{"formula": "tetragonal HfTi4VN6", "sg": "P4/mmm", "xc": "DFT (PBEsol)", "density of electronic states g(E) within roughly 0.4 eV on either side of the Fermi level [states/eV per atom]": 0.499, "G_VRH [GPa]": 190.0, "isotropic Young's modulus in the Voigt–Reuss–Hill (VRH) scheme [GPa]": 468.9, "C11 [GPa]": 546.4, "C12 [GPa]": 227.8, "C13 [GPa]": 115.0}
{"formula": "KIO3", "sg": "R3c", "xc": "DFT (PBEsol)", "static dielectric constant ε0": 10, "measured": "KIO3 (P1): static permittivity = 16.9 (at 2 MHz)"}
{"formula": "orthorhombic Cs2AgTaSe4", "sg": "Fddd", "case": "uniaxial strain ∥ [010]: +2%", "xc": "r2SCAN meta-GGA", "remark": "without LO-TO splitting", "highest-frequency Γ mode without LO–TO splitting [cm^-1]": 281}
{"formula": "orthorhombic HgSnBiAs", "sg": "I212121", "xc": "rSCAN", "remark": "doubtful: it includes the strain energy of another functional's geometry", "E_mix (ref. HgSnAs2 and HgSnBi2, both I-42d) [meV per atom]": 34.26}
{"formula": "MgTiIrAl", "sg": "F-43m", "case": "+2.4% biaxial strain in the (001) plane, other dimensions held", "xc": "SCAN", "computed E_gap [eV]": 1.0}
{"formula": "monoclinic CsC2O2", "sg": "C2/m", "case": "uniaxial strain ∥ [010]: -2.4%", "xc": "MS1", "energy relative to the unstrained structure [meV per atom]": 1.110, "uniaxial stress σ (positive in tension) [GPa]": -0.603}
{"formula": "CuTlO2", "sg": "R-3m", "xc": "HISS", "remark": "without LO-TO splitting", "highest-frequency Γ mode without LO–TO splitting [cm^-1]": 664}
{"formula": "monoclinic KLaSn2O6", "sg": "C2/m", "xc": "HSE06 hybrid DFT", "V/N [Å³/atom]": 19}